DFT results

- hexagonal YSi2, vanadium dopant on a Si site, 1 out of 24: DFT-PBEsol density of states N(E) averaged over approximately EF ± 0.4 eV 0.513 states/eV per atom, spin polarisation in the vicinity of the Fermi level 0.10 %, total spin magnetic moment of the cell 1.757 μ_B, highest spin magnetic moment among all atomic sites 1.306 μ_B
- IrO2 [Pa-3], Br substituting for O, 12.5% Br: vdW-DF-cx density of states N(E) averaged over approximately EF ± 0.4 eV 0.631 states/eV per atom
- triclinic Zr3Ta2WC6 [P1], neutral native C interstitial, 36-atom simulation cell: WC density of states N(E) averaged over approximately EF ± 0.4 eV 0.287 states/eV per atom
- tetragonal Ta2Al [I4_1/amd], W dopant on a Ta site (next to 6 Al and 6 Ta), 1 out of 16: DFT-HSE06 density of states N(E) averaged over approximately EF ± 0.4 eV 0.370 states/eV per atom